Calculated properties

[r2SCAN] the Σ99 (557)[1-10] symmetric tilt grain boundary in fcc Au (remark: a lower structure may exist; may depend on the cell's size): distance from the center of the largest interstitial hole to the nearest nucleus = 2.24 Å
[a collision-limit estimate on CCSD(T)//PBE0-D3(BJ)] gas-phase reaction Te(NHMe)2 → Te(NHMe) + NHMe (remark: not checked against measurements): upper bound on log10(k∞/s⁻¹) at 200 °C = -3.4, upper bound on log10(k∞/s⁻¹) at 300 °C = 0.5, upper bound on log10(k∞/s⁻¹) at 400 °C = 3.2